Compound & Theory & Remark & Thermochemical threshold energy at 0 K [eV] \\
\hline
the gas-phase ion-pair formation e⁻ + SiF(NH2) → SiF⁺ + NH2⁻ + e⁻ & ωB97M-V//ωB97X-D3(BJ) & not checked against measurements & 11.19 \\
gas-phase dissociative ionization e⁻ + SnCl2(NEtMe) → SnCl(NEtMe) + Cl⁺ + 2 e⁻ & ωB97M-V//ωB97X-D3(BJ) & not checked against measurements & 15.24 \\
H⁺ fragment ion production via e⁻ + PO$_{2}$H → PO$_{2}$ + H⁺ + 2e⁻ in the gas phase & r2SCAN-D4//ωB97X-D3(BJ) & not checked against measurements & 16.86 \\
the gas-phase dissociative ionization e⁻ + BClI2 → BI2⁺ + Cl + 2 e⁻ & CCSD(T)//ωB97X-D3(BJ) & not checked against measurements & 11.67 \\